r2SCAN+SOC run on RbGeSbI6 [#149] finished: computed band gap = 2.26 eV
r2SCAN run on Sc3Cu4Si2 [#189], constrained to the Sc3Zn4Si2 lattice finished: ρ(300 K) = 27.4 μΩ-cm
HSE06 run on Sr6Ir3Zn2Cd [#8] finished: formation energy = -0.25 eV/atom
LDA run on InSb [I4/m] finished: computed band gap = 0.00 eV; vs experiment: InSb (zincblende, F-43m): band gap = 0.18 eV (298 K)
LDA run on MnNi7 [#225] finished: magnetic moment per atom = 0.87 μB/atom
r2SCAN run on CoSc3N [#221] finished: computed band gap = 0.00 eV
r2SCAN run on MnSn4 [#69] finished: S-wave velocity of the polycrystalline material = 1.933 km s⁻¹, Debye temperature from elastic wave velocities = 218.5 K
r2SCAN run on Cu2CdGeSTe3 [#8] finished: a = 8.487 angstrom, length of lattice vector b = 8.518 angstrom, lattice parameter c = 7.126 angstrom, density = 5.757 g/cm³, average nearest-neighbor distance = 2.440 angstrom, lattice parameter β (conventional cell) = 125.5 degrees
PBEsol run on orthorhombic nickel germanide (remark: without LO-TO splitting) finished: top zone-centre optical mode = 280 cm^-1
PBEsol run on Sc2InAl2GaN6 [Pm] finished: formation energy = -1.03 eV/atom
r2SCAN+D3(BJ)-ATM run on Ca2MgTeO6 [C2/m] finished: computed band gap = 4.04 eV
r2SCAN run on TiPt4Al [#65], (001) plane strained biaxially by +3%, remaining dimensions unchanged finished: average nearest-neighbor distance = 2.640 angstrom, shortest center-to-vertex distance in the Pt coordination polyhedron = 2.618 angstrom, maximum distance from Pt to its first-shell neighbors = 3.154 angstrom
r2SCAN run on TaAlIr3 [Cmcm] finished: electronic DOS in a window of about ±0.2 eV centered on the Fermi energy = 0.407 states/eV per atom
r2SCAN run on Sn3Si4Ge7 [#160] (remark: doubtful) finished: in-plane (⊥ c) lattice thermal conductivity at 300 K = 29.62 W m-1 K-1
PET-OMat-S (machine-learned potential) run on HfTa3C4 [Pm-3m] finished: cell volume per atom = 11.5 Å³/atom
r2SCAN run on LaIr2Al2B [#123] finished: density = 9.661 g/cm³, average nearest-neighbor distance = 2.396 angstrom, a = 4.162 angstrom, lattice parameter c = 5.837 angstrom, average distance from the Ir site to its 2 nearest neighbors = 2.081 angstrom